Computed values

According to r²SCAN on r²SCAN+rVV10 geometries, Ta-substituted 2H-MoSe2 (P63/mmc, 3.12% of Mo replaced, N_Ta = 5.0×10²⁰ cm⁻³) (bulk layered crystal, periodic array of neutral dopants, at the undoped r2SCAN+rVV10 lattice, no spin-orbit coupling) (remark: not checked against measurements; the sampled k-points may miss some valleys) has an E_VBM − EF of the pure host at equal hole concentration with a homogeneous compensating background charge of 0.239 eV.

At the optB88-vdW//rev-vdW-DF2 level, rutile NiF2 in #136 (remark: open d shells are described poorly without a U; only collinear orders in a small cell were searched) shows a total magnetization per formula unit of 0.00 μ_B and a maximum local magnetic moment of 1.62 μ_B. In the lab, it shows an ordered moment of 2 μB (rutile, for Ni).

According to RPBE on rescaled r²SCAN geometries, a free-standing 0.99 nm thick (001) film of Ru2Si in Pnma (16 atomic layers, both faces Si-terminated and cut 0.24 Å above the next Ru layer) (remark: not checked against measurements) has an energy per atom relative to the bulk crystal at 0 K (excess atoms referenced to diamond-structure Si) of 0.269 eV/atom and a 0 K surface excess energy per nominal area with a diamond-cubic silicon reservoir for off-stoichiometric atoms of 1.60 J/m².

According to DD-PBE0, interstitial O2 in low-density a-InGaZnO4 (4.75 g/cm³) (at a site beside a void where it rests at charge 0 as a triplet O2 molecule, with O bonded to no metal, and O bonded to no metal, Fermi level at the conduction band minimum, against O2 gas) (remark: a learned potential made the glass; not checked against measurements, and a related check on crystals missed; without dispersion; one site in one model) has a defect formation energy E^f[X^q] for q = 0 of 0.00 eV and a defect formation energy E^f[X^q] for q = -1 of -0.99 eV.

At the r²SCAN+rVV10 level, the reaction SiH4(g) + Cl* → SiH3* + HCl(g) (exchange with a surface group; the two bonds swap partners) at a surface Ge atom next to Si on Cl-terminated Si(001)-(2×1) (2.36 nm² cell) (remark: not checked against measurements; a higher saddle may lie on the way; includes a rearrangement after desorption; other bonds change too; the saddle covers only a later part of the step) shows an overall activation energy, largest rise from any state to a later one, with desorption included of 1.59 eV.

According to harmonic transition-state theory on r²SCAN+rVV10//rev-vdW-DF2, *SiH4 + *Cl → *SiH3 + *HCl on the mixed Ni/Si-terminated NiSi(111) surface (remark: the same calculation in rev-vdW-DF2 missed its lab check on barriers; DFT didn't follow the whole path) has a log10(kf/s⁻¹) at 200 °C, per site at unit coverages of -2.0, a log10(kf/s⁻¹) at 300 °C, per site at unit coverages of 0.3, a log10(kf/s⁻¹) at 400 °C, per site at unit coverages of 1.8 and a log10 of the reverse reaction rate per site in s⁻¹ at unit coverages and 300 °C of 6.5.

At the HISS level, a H–F defect pair (H_i–F_i) in monoclinic HfO2 (net spin 1 μB at charge -1 and 0 μB at charge -2, in a metastable form at charge -1) (remark: one charge is never the lowest (negative U); the pair isn't bound at some charges; such values missed their lab check) shows a 0 K emission peak width (FWHM) for capture of a CBM electron by the -1 charge state of 0.69 eV.

At the DFT (LDA) level, Al-substituted rutile TiO2 (8-f.u. supercell, 2 Al_Ti, 1 oxygen vacancy) (lowest arrangement found, (001) film clamped to the lattice of RuO2, space group Cm) (remark: not checked against measurements) shows a strain energy referenced to the fully relaxed, stress-free cell of 16.5 meV per formula unit, a mean in-plane stress σ∥ (tension positive) of -5.7 GPa and an externally imposed biaxial lattice strain (tension taken as positive) of -1.63 %.